DFT results

Q: What does PBEsol give for a neutral In vacancy in InAl5Sb6 [Pm] (48-atom cell)?
A: The computed largest energy gap near the Fermi level is 0.773 eV and the computed HOMO-LUMO energy gap ΔE_HL is 0.000 eV.